Simulation summary

Within r2SCAN meta-GGA, TlNO3-III(100) (terminated by 2 O, with N beneath) is found to have a surface energy σ of 0.19 J/m^2.
Se vacancy in δ-GaSe (P63mc) (site 2b at 1/3 2/3 0.61, in the growth that favours it most) was studied in r2SCAN+rVV10 with HSE06 band edges, where its energy of defect formation with the Fermi level at the gap centre equals 1.69 eV.
A hydrogen–arsenic defect pair (H(i)–As(Si)) in α-quartz SiO2 (P3_221) was studied in HSE06 hybrid DFT, where its total spin moment for q = 0 equals 0 μ_B and its total spin moment for q = -2 equals 0 μ_B.
Within r2SCAN with HSE06 band edges, F on O's site in Na4GeO4 (P-1) (site 2i at 0.2 0.97 0.62, in the growth that favours it most) is found to have a formation energy at the VBM for charge state +1 of -1.83 eV and a formation energy at the VBM for charge state -1 of 5.42 eV.
Within HSE06 hybrid DFT, Sb on Te's site in BaTe (P63/mmc) is found to have a (0/+1) donor level above the valence band of 0.48 eV, a (0/+1) donor level below the conduction band of 1.53 eV, a (−1/0) acceptor level above the valence band of 0.83 eV and a (−1/0) acceptor level below the conduction band of 1.18 eV.
Within r2SCAN meta-GGA, Ti3AgS6(0001) (P-31c) (terminated by 3 S, with 3 Ti beneath) is found to have a work function φ of 5.65 eV.
C15 Fe2Gd(111) (Fd-3m) (Gd-terminated, with 3 Fe beneath) was studied in r2SCAN meta-GGA, where its work function φ equals 2.37 eV.
Erbium incorporated on the copper sublattice in Cu2ScGaO4 (P-3m1) was studied in HSE06 hybrid DFT (remark: further charges may be stable; 4f levels left out), where its (+1/+2) double donor level above the valence band equals 2.29 eV, its (+1/+2) double donor level below the conduction band equals 0.23 eV, its (0/+1) donor level above the valence band equals 2.46 eV and its (0/+1) donor level below the conduction band equals 0.06 eV.
A strontium interstitial (Sr(i)) in orthorhombic SnSrO3 (Pnma) (in the growth environment that most promotes this defect) was studied in r2SCAN with HSE06 band edges (remark: further charges may be stable), where its energy of defect formation with the Fermi level at the gap centre equals 3.59 eV.
Within r2SCAN+rVV10, Y6Se5(131) (C2/m) (Y6Se5-terminated, with Y6Se5 beneath) is found to have an outward displacement of the outermost Se atoms relative to the slab centre of 0.29 Å.
CrMnK3O8(11-20) (R3m) (terminated by 2 O, with K3MnCrO4 beneath) was studied in r2SCAN meta-GGA, where its surface energy σ equals 0.30 J/m^2.
Within r2SCAN meta-GGA, rutile NbO2(001) (P4_2/mnm) (terminated by half a layer of NbO2, with NbO2 beneath) is found to have an outward displacement of the outermost Nb atoms relative to the slab centre of -0.26 Å and an outward displacement of the outermost O atoms relative to the slab centre of 0.01 Å.
Antimony at the germanium position (Sb(Ge)) in PdGeS3 (C2/m) was studied in DD-RSH-CAM, where its (0/+1) donor level above the valence band equals 1.83 eV, its (0/+1) donor level below the conduction band equals 0.90 eV, its (−1/0) acceptor level above the valence band equals 2.10 eV and its (−1/0) acceptor level below the conduction band equals 0.63 eV.
Within r2SCAN meta-GGA, Y5Si4(100) (Pnma) (Si-terminated, with 2 Y beneath) is found to have a work function φ of 3.20 eV.
eta-Fe3Nb3N(100) (terminated by half a layer of Nb, with Nb beneath) was studied in r2SCAN meta-GGA, where its work function φ equals 3.44 eV.
C9H7NaO7(010) (P-1) (H-terminated, with O beneath, from the bulk band edges) was studied in r2SCAN+rVV10, where its conduction band minimum below the vacuum level equals 2.57 eV.